| Crystal | Symmetry | System | Method | Remark | Result |
|---|---|---|---|---|---|
| trigonal BaSi₂ | P3̄m1 | ε_[112̄0] = -0.8%, uniaxial | r2SCAN+SOC | - | density of states within about 0.2 eV of the Fermi level 0.282 states/eV per atom; mean Fermi velocity 5.709 10⁵ m/s; energy relative to the unstrained cell 0.476 meV/atom; uniaxial stress, positive in tension -0.770 GPa |
| NiAs-type ScTe | P63/mmc | +3% uniaxial strain along [11-20], other dimensions held | optB86b-vdW | - | density of states within about 0.2 eV of the Fermi level 0.907 states/eV per atom |
| Sc₃Zr | P6̄m2 | - | r2SCAN-L | - | density of states within about 0.2 eV of the Fermi level 1.908 states/eV per atom; mean Fermi velocity 1.940 10⁵ m/s |
| SnAu₂Sb | Pm | - | rMS-RPBEl | - | density of states within about 0.2 eV of the Fermi level 0.416 states/eV per atom; mean Fermi velocity 10.24 10⁵ m/s |
| TiAuIn₂ | P4/mmm | ε_[001] = -3.6%, uniaxial | mTASK | - | density of states within about 0.2 eV of the Fermi level 0.501 states/eV per atom; mean Fermi velocity 4.690 10⁵ m/s |
| Ta₂NbAu | P4/mmm | - | LDA | - | density of states within about 0.2 eV of the Fermi level 0.894 states/eV per atom; mean Fermi velocity 3.832 10⁵ m/s |
| AuF₂ | Cmce | ε_[001] = +1%, uniaxial | LDA (VWN) | - | density of states within about 0.2 eV of the Fermi level 0.483 states/eV per atom |
| SrCaPt₂Ga | Imm2 | biaxially strained by -1% in the (010) plane | TM | - | density of states within about 0.2 eV of the Fermi level 0.401 states/eV per atom |
| CoCu₄Sn | F4̄3m | - | PBEsol | not the ground state | density of states within about 0.2 eV of the Fermi level 0.884 states/eV per atom; spin polarisation near the Fermi level -42.88 %; shear modulus (Hill average) 44.92 GPa; Young's modulus (Hill average) 122.1 GPa; elastic constant C11 188.2 GPa; elastic constant C12 122.0 GPa |
| MnFe₂ | Cmcm | biaxially strained by -1.2% in the (100) plane | HSE06 | - | density of states within about 0.2 eV of the Fermi level 0.719 states/eV per atom; energy relative to the unstrained cell 6.402 meV/atom; mean in-plane stress, positive in tension -8.596 GPa |
| TaIrRhAl | I4̄m2 | - | HSE06 | - | density of states within about 0.2 eV of the Fermi level 0.101 states/eV per atom |
| Nb₅Ru | Cmmm | - | SG4 | - | density of states within about 0.2 eV of the Fermi level 0.739 states/eV per atom |